| Formula | System | Functional | Remark | E_seg relative to a substitutional site in bulk Ir (negative if bound) [eV] |
|---|---|---|---|---|
| fcc Ir symmetric tilt Σ5 (210)/[001] GB with Zn solute | Ir substitutional site, 1.2 Å off the boundary plane, 1 solute/0.83 nm² | r2SCAN | this method missed its lab check | -0.37 |